Simulation summary

With RPBE//r²SCAN+rVV10, we obtain for the reaction H(g) + CH3* → CH4(g) (abstraction by a radical) at a surface C atom on diamond(001) (2×1), H-covered apart from the site (a neighbouring C bears H, 1.01 nm² cell) (remark: r2SCAN+rVV10 missed its lab check on barriers) a transition-state energy relative to the adsorbed state of 1.10 eV, a transition-state energy relative to the separated reactants of 1.15 eV, an Ea,rev (from adsorbed products) of 2.43 eV and an Ea,overall incl. desorption (largest energy increase from any state to a later one) of 1.15 eV.
With DFT-r2SCAN, we obtain for an O atom (bonded to 4 Zn; 3.84 Å from the defect) at interstitial H (charge -1; as a hydroxyl; nearest metals Ga at 2.4 Å, Zn at 2.4 Å, Zn at 2.8 Å, Zn at 3.0 Å and Zn at 3.1 Å) in amorphous Ga-Zn mixed oxide with a molar Ga-to-Zn ratio of 1:5 (remark: such values missed their lab check; a learned potential made the glass; metals trap two of the electrons, and in HSE06 such forms are almost never as stable as charge +1; includes a lasting rearrangement of the glass) a ¹⁷O quadrupolar coupling constant C_Q of -1.89 MHz and an EFG asymmetry parameter η of 0.43.
Calculations on ZrO2 (zirconium dioxide) (P2_1/c) (baddeleyite structure, axes a < b < c, β = 99°, in shear on (110) along [00-1], other stresses relaxed) with RPBE (remark: the same calculation in r2SCAN missed its lab check) yield an ideal shear strength (first maximum of the true stress) of 3.51 GPa.
With optB88-vdW//rev-vdW-DF2, we obtain for the reaction Co(cyclo[C(CHCH3)CHCHCHCH])(EtCp)* → Co(EtCp)* + cyclo[C(CHCH3)CHCHCHCH]* on Co/Si-terminated CoSi2(110) (remark: the same calculation in rev-vdW-DF2 missed its lab check) an energy barrier for the surface reaction from the adsorbed initial state of 0.49 eV.
With r²SCAN ΔSCF on r²SCAN+rVV10 geometries, we obtain for a surface O atom (bonded to Si, and to Si of the adsorbate; 0.7 Å above the adsorbate-free surface's top heavy atom) beside the adsorbed product of the step SiMe3(NMe2) → SiMe3* + NMe2* on bare α-quartz SiO2(0001), closed by siloxane bridges (coverage 0.70 per nm²) (remark: its lab check passed, but had no case like this; the product may have lower forms) an O 1s binding energy (referenced to the vacuum level of the adsorbate-free surface, calibrated to one measured line) of 537.42 eV, an EB(O 1s) − EB(substrate O 1s) of -0.89 eV, an O 1s CLS in the initial-state approximation, relative to the substrate peak of -0.81 eV and a final-state contribution to the O 1s core-level shift relative to the substrate peak of -0.08 eV.
Calculations on an ordered alloy with Y on 1 of 16 Cu sites in Cu (copper) (Fm-3m) (neutral Cu15Y cell of symmetry Im-3m, in tension along [110], other stresses relaxed) with DFT-r2SCAN yield a stored elastic energy at 6.2% elongation of 9.5 meV/atom, a stored elastic energy at 6.9% elongation of 10.8 meV/atom and a stored elastic energy at 7.5% elongation of 12.1 meV/atom.
With BEEF-vdW on rescaled rev-vdW-DF2 geometries, we obtain for Ir_Al in the surface plane of γ-TiAl(110) (Al termination) (indices of the four-atom cell) (remark: the same calculation in rev-vdW-DF2 missed its lab check on pure metals) a reaction energy ΔE for host + Ir(s) → Ir-substituted host + Al(s) of -0.63 eV and an impurity segregation energy, E(this site) − E(same site type 5.5 Å deep) of 0.29 eV.
Calculations on C on O's site next to N on O's site in HfZrO4 (Pc) (polar orthorhombic phase, Hf and Zr in alternate (001) planes, charge 0, spin 1/2, on the O site with 2 Hf and 2 Zr at a mean 2.19 Å and the O site with 2 Hf and 2 Zr at a mean 2.19 Å, about C1 symmetry, nucleus: Zr with 6 O at 2.01 to 2.77 Å, 1 N at 2.17 Å and 1 C at 2.20 Å, 2.2 Å from the atom with the most spin) with DFT-HSE06 yield a CQ(⁹¹Zr) of 64.5 MHz, an EFG asymmetry parameter η of 0.27, an integrated spin magnetization in the atom's Voronoi volume of 0.006 electrons, a Ns↑ − Ns↓ in the atom's PAW sphere of -0.001 electrons and a d-orbital spin population in the atom's PAW sphere of 0.002 electrons.
With HSE06 on r²SCAN+rVV10 geometries, we obtain for an α-In2Se3-type In2S2Se monolayer ordered S-In-S-In-Se upward (relaxed from a polar start, fourfold metal below and sixfold above) (remark: not checked against measurements; another form is lower than the polar one) a 2D electric polarization along the upward surface normal of -12.99 pC/m and an electric potential of the vacuum above relative to the vacuum below of -1.467 V.
Calculations on Ca on In's site in bixbyite In2O3 (Ia-3) (on the In site with 6 O neighbours at a mean 2.18 Å, net spin 1 μB at charge 0 and 0 μB at charge -1) with HISS (remark: the same atoms are lower as another defect; the host also self-traps holes; such values missed their lab check) yield an E_opt (vertical), hole photoionization to the valence band from charge 0 of 2.58 eV.
With DFT-HSE06, we obtain for a (V_O + 2H) defect near the interface of HfO2 with the Si(001) substrate (2.7 Å into the amorphous HfO2 from interface 1, the upper (001) face of Si against HfO2) (remark: one site in one model; one charge is only metastable; this method missed its lab check) a (+2/+1) charge transition level above the Si VBM of 2.21 eV and a (+1/0) charge transition level above the Si VBM of -0.30 eV.
Calculations on an antimony substitutional on hafnium (SbHf) in hafnon (hafnium orthosilicate) (charge 0, spin 1/2, about D2d symmetry, nucleus: Si with 4 O at 1.62 Å, 3.01 Å from the atom with the most spin, mean of 2 alike) with DD-PBE0 on HSE06 geometries (remark: this charge is never the stable one; the isotropic part lacks core polarization) yield a ²⁹Si isotropic hf coupling (Axx + Ayy + Azz)/3 of 4.20 MHz and an anisotropic ²⁹Si hyperfine constant b (A∥ = a + 2b) of -0.64 MHz.